## In2S (R-3m)
linear response in r²SCAN results
EPC constant λ: 0.96

## trigonal BaSi2 (P-3m1)
linear response in PBEsol results
EPC constant λ: 0.40

## Sc4NS3 (Cmmm), spin-orbit: if heavy
linear response in r²SCAN results
EPC constant λ: 0.36

## Ta3Mo5 (Immm)
linear response in r²SCAN results
EPC constant λ: 0.21

## TcSi (P213)
linear response in r²SCAN results
EPC constant λ: 0.57

## ScNiGe (Pnma)
linear response in r²SCAN results
EPC constant λ: 0.37

## Nb4NiGa (P4/mcc)
linear response in r²SCAN results
EPC constant λ: 0.64

## Ti2InN (P63/mmc)
linear response in r²SCAN results
EPC constant λ: 0.45